Computed values

PET-OMat-S+D3(BJ) (machine-learned potential) predicts that Hg<sub>3</sub>Zn<sub>2</sub>Te<sub>5</sub> (#119) (lattice fixed to that of Cd<sub>2</sub>Hg<sub>3</sub>Te<sub>5</sub>) has a polycrystalline shear modulus in the Voigt-Reuss-Hill approximation of 15.76 GPa, an aggregate Young's modulus Y (VRH) of 39.46 GPa, a second-order elastic constant C<sub>11</sub> of 51.14 GPa, a second-order elastic constant C<sub>12</sub> of 8.19 GPa, a second-order elastic constant C<sub>13</sub> of 20.34 GPa and a second-order elastic constant C<sub>33</sub> of 38.38 GPa.
MACE-MPA-0 (machine-learned potential) gives SnPt<sub>2</sub>Sc (#63) a polycrystalline shear modulus in the Voigt-Reuss-Hill approximation of 35.62 GPa, an aggregate Young's modulus Y (VRH) of 96.08 GPa, a VRH Poisson's ratio of 0.349, a speed of sound (longitudinal, polycrystalline) of 3.551 km/s, an isotropic aggregate V<sub>S</sub> of 1.711 km/s and a θ<sub>D</sub>^el of 215.0 K.